{"formula": "Ta5As4", "sg": "I4/m", "xc": "DFT (r2SCAN)", "total magnetic moment per atom [Bohr magnetons per atom]": 0.00}
{"formula": "SrPdPb", "sg": "Pnma", "xc": "DFT (r2SCAN)", "root-mean-square Fermi speed ⟨v_F²⟩^(1/2) [10⁵ m/s]": 4.84, "ωp,a [eV]": 2.75, "ωp,b [eV]": 3.34, "ωp,c [eV]": 3.42}
{"formula": "HoNiCu4", "sg": "Cmmm", "xc": "DFT (r2SCAN)", "remark": "4f moments left out", "total magnetic moment per atom [Bohr magnetons per atom]": 0.00}
{"formula": "Sc4Pt3Ag", "sg": "R-3m", "xc": "DFT (r2SCAN)", "density [g/cm^3]": 9.98, "energy above the convex hull of competing phases [meV/atom]": 5, "cohesive energy of the solid [eV/atom]": 5.57, "DOS at EF [per eV per atom]": 0.60}